- Ti4O2N3F3 (P1): r2SCAN+D4 density 4.46 g/cm³, energy above competing phases 41 meV/atom
- In9Ir2Ba (#191): r²SCAN density 8.65 g/cm³, energy above competing phases -14 meV/atom, cohesive energy 3.55 eV/atom, states at Fermi level 0.16 per eV per atom
- Cu2MoTe4 (I-42m): r2SCAN+rVV10 density 6.31 g/cm³, energy above competing phases 53 meV/atom, cohesive energy 3.59 eV/atom
- chalcopyrite ZnSiAs2: r2SCAN+D4 density 4.76 g/cm³, energy above competing phases -112 meV/atom; vs experiment: density = 4.7 g/cm³ (chalcopyrite)
- ScAgS2 (#160): r²SCAN density 4.31 g/cm³, energy above competing phases -7 meV/atom
- Bi2Hg2Ba (#164): r2SCAN+rVV10 density 9.25 g/cm³, energy above competing phases 94 meV/atom, cohesive energy 2.14 eV/atom, states at Fermi level 0.162 per eV per atom
- BeSrO2 (#167): r²SCAN density 4.09 g/cm³, energy above competing phases 10 meV/atom, cohesive energy 5.79 eV/atom
- Bi2YLi3Se2S4 (#12): r2SCAN+D4 density 5.15 g/cm³, energy above competing phases 13 meV/atom
- YCF2 (R-3m): r2SCAN+D4 density 4.49 g/cm³, energy above competing phases 232 meV/atom
- PbFCl-type CaHCl: r2SCAN+rVV10 density 2.59 g/cm³, energy above competing phases -42 meV/atom, cohesive energy 3.76 eV/atom; vs experiment: density = 2.45 g/cm³ (PbClF type, 298 K)
- Zn2P2S6 (#12): r2SCAN+D4 density 3.22 g/cm³, energy above competing phases 0 meV/atom; vs experiment: density = 3.207 g/cm³ (monoclinic, calculated from X-ray cell)
- BiTlS2 (#166): r²SCAN density 7.26 g/cm³, energy above competing phases -24 meV/atom, cohesive energy 3.06 eV/atom